Computed values

Cs3AuCl2 (I4/mmm) by r2SCAN+rVV10 → average volume per atom 42.7 A^3/atom
MgCd2HgSe4 (Amm2) by r²SCAN (remark: without LO-TO splitting) → highest-frequency Γ mode without LO–TO splitting 276 cm-1
Cd3Sb2S4Te2 (R-3m) by rVV10 (remark: without LO-TO splitting) → highest-frequency Γ mode without LO–TO splitting 238 cm-1
KLaPo2 (P6_3/mmc) by PBEsol+SOC → m_h* (harmonic average over directions) 0.347 m_0
Zr4CdGa (I422) by PBEsol → lowest ω_opt(Γ) (< 0 if imaginary) 87.52 cm-1
SrCr2Sb2 (P-3m1) by PBEsol → ρ_calc 5.405 g/cc, ⟨d_NN⟩ 2.813 Å, length of lattice vector a 4.526 Å, lattice parameter c 7.537 Å, average Cr-site bond length (7 nearest neighbors) 2.942 Å
AgAlSnTe4 (I-4) by r2SCAN+rVV10 → effective mass of electrons 0.36 m_0
Ba2MgTe2F2 (P-4m2) by PBEsol → static ε_r 11.2
A15 V3Ga, +1.5% equibiaxial strain in (001) by PBEsol → lowest ω_opt(Γ) (< 0 if imaginary) 44.57 cm-1
V2Ru3 (I4/mmm) by HISS → lowest ω_opt(Γ) (< 0 if imaginary) 107.9 cm-1
KFeF6 (R-3m) by HSE06 → calculated band gap E_g 3.95 eV
Ni3Sn (I4/mmm) by r²SCAN → near-Fermi-level density of states (DOS, window half-width ≈ 0.4 eV) 0.887 states/eV per atom
Ti3Rh (Fm-3m) by HSE06 (remark: not the ground state; doubtful: the cells may be in different spin or electronic states, so their differences needn't come from the stated change) → average volume per atom 15.7 A^3/atom
MoRu4Co (R3), -0.8% equibiaxial strain in (0001) by r2SCAN+rVV10 → average volume per atom 13.1 A^3/atom
GePb5C2 (Pmm2) by LDA (remark: without LO-TO splitting) → highest-frequency Γ mode without LO–TO splitting 579 cm-1
HfPdGe (P-6m2) by PBEsol → lowest ω_opt(Γ) (< 0 if imaginary) 98.24 cm-1, basal-plane ρ_e-ph at 300 K 36.79 uOhm cm, phonon-limited resistivity along the c axis at 300 K 15.43 uOhm cm, λ 0.423, electron MFP at 300 K 7.348 nm